Q: What does SevenNet-l3i5 (machine-learned potential) give for Hg₄CdTe₅ [I4̄m2, #119]?
A: The lowest optical phonon at the zone centre (negative if imaginary) is 19.50 cm⁻¹.

Task: estimate the EAM (force field) result for Ni₆Fe [C2/m, #12].
Answer: lowest optical phonon at the zone centre (negative if imaginary) 124.6 cm⁻¹

Q: What does PET-OMat-S (machine-learned potential) give for Ti2Co4AgAl [Cmmm]?
A: The lowest optical phonon at the zone centre (negative if imaginary) is 97.16 cm⁻¹.

Task: estimate the PBE result for TiInF₄ [P4̄3m, #215] (remark: doubtful).
Answer: lowest optical phonon at the zone centre (negative if imaginary) -596.4 cm⁻¹

Q: What does PET-OMAD-S (machine-learned potential) give for InSc₄N₅ [I4/m, #87]?
A: The lowest optical phonon at the zone centre (negative if imaginary) is 167.6 cm⁻¹.

Q: What does PBE+D3(BJ) give for In₂SeS [R3m, #160]?
A: The lowest optical phonon at the zone centre (negative if imaginary) is 41.51 cm⁻¹.

Task: estimate the PET-OMat-S (machine-learned potential) result for IrNiSi2 [Pmc21].
Answer: lowest optical phonon at the zone centre (negative if imaginary) 109.0 cm⁻¹

Q: What does PBE give for PdLi₂H₄ [I4/mmm, #139]?
A: The lowest optical phonon at the zone centre (negative if imaginary) is 210.1 cm⁻¹.

Task: estimate the PBE result for In₂S₂Se [C2, #5].
Answer: lowest optical phonon at the zone centre (negative if imaginary) 50.63 cm⁻¹

Q: What does EAM (force field) give for NiCo₂Fe₃ [P4/mmm, #123]?
A: The lowest optical phonon at the zone centre (negative if imaginary) is 141.4 cm⁻¹.

Q: What does PBEsol give for Sn₂CuAu [P3̄m1, #164]?
A: The lowest optical phonon at the zone centre (negative if imaginary) is 85.77 cm⁻¹.

Task: estimate the PBEsol result for AgLi₄Cl₅ [I4/mmm, #139].
Answer: lowest optical phonon at the zone centre (negative if imaginary) 31.99 cm⁻¹

Task: estimate the PET-OMat-S (machine-learned potential) result for Mn₂SiGe [P2₁, #4].
Answer: lowest optical phonon at the zone centre (negative if imaginary) 136.6 cm⁻¹

Task: estimate the PET-MAD-S 1.6 (machine-learned potential) result for VBGe₂ [P3m1, #156].
Answer: lowest optical phonon at the zone centre (negative if imaginary) 145.4 cm⁻¹

Q: What does PET-OMAD-S (machine-learned potential) give for SnAgAu₂ [P6̄m2, #187]?
A: The lowest optical phonon at the zone centre (negative if imaginary) is 78.38 cm⁻¹.

Task: estimate the PET-OMAD-S (machine-learned potential) result for Hf₃C₂N [Immm, #71].
Answer: lowest optical phonon at the zone centre (negative if imaginary) 137.9 cm⁻¹

Q: What does PET-OMat-S (machine-learned potential) give for Al₃Ga₂P₂As₃ [Cm, #8]?
A: The lowest optical phonon at the zone centre (negative if imaginary) is 83.15 cm⁻¹.

Q: What does PET-MAD-S 1.6 (machine-learned potential) give for CuInSe₂ (copper indium diselenide) [Pmn2₁, #31]?
A: The lowest optical phonon at the zone centre (negative if imaginary) is 42.04 cm⁻¹.

Task: estimate the EAM (force field) result for NiCoFe [P3m1, #156].
Answer: lowest optical phonon at the zone centre (negative if imaginary) 101.2 cm⁻¹

Task: estimate the PBEsol result for InAgNi [P3m1, #156].
Answer: lowest optical phonon at the zone centre (negative if imaginary) 76.05 cm⁻¹

Q: What does LDA give for Ni2P2S3Te3 [Cm]?
A: The lowest optical phonon at the zone centre (negative if imaginary) is 61.98 cm⁻¹.

Task: estimate the PET-OMAD-S (machine-learned potential) result for Mo₄Ti [Fmmm, #69].
Answer: lowest optical phonon at the zone centre (negative if imaginary) 88.35 cm⁻¹

Q: What does EAM (force field) give for Mo₅W₂ [C2/m, #12]?
A: The lowest optical phonon at the zone centre (negative if imaginary) is 137.2 cm⁻¹.

Q: What does EAM (force field) give for AlCu₂Co₂ [I4/mmm, #139]?
A: The lowest optical phonon at the zone centre (negative if imaginary) is 134.7 cm⁻¹.

Task: estimate the PET-OMAD-S (machine-learned potential) result for Bi₂SrBa₃ [Immm, #71].
Answer: lowest optical phonon at the zone centre (negative if imaginary) 34.98 cm⁻¹

Q: What does PBEsol give for ZrSiC₂ [P6₃mc, #186]?
A: The lowest optical phonon at the zone centre (negative if imaginary) is 40.81 cm⁻¹.

Q: What does LDA give for NiAs₂ (nickel diarsenide) [Fm3̄m, #225]?
A: The lowest optical phonon at the zone centre (negative if imaginary) is 172.4 cm⁻¹.

Task: estimate the MACE-MPA-0+D3(BJ) (machine-learned potential) result for MoW₄S₁₀ [Cm, #8].
Answer: lowest optical phonon at the zone centre (negative if imaginary) 51.60 cm⁻¹

Task: estimate the PBE result for PtIrO₄ [Cmmm, #65].
Answer: lowest optical phonon at the zone centre (negative if imaginary) -159.2 cm⁻¹

Task: estimate the MACE-MPA-0 (machine-learned potential) result for Ni₂Rh₃ [C2/m, #12].
Answer: lowest optical phonon at the zone centre (negative if imaginary) 118.6 cm⁻¹

Q: What does MACE-MPA-0 (machine-learned potential) give for Sn₂Zn₂GeO₈ [C2/m, #12]?
A: The lowest optical phonon at the zone centre (negative if imaginary) is 85.33 cm⁻¹.

Q: What does SevenNet-l3i5 (machine-learned potential) give for MnNiTe2 [R-3m]?
A: The lowest optical phonon at the zone centre (negative if imaginary) is 86.24 cm⁻¹.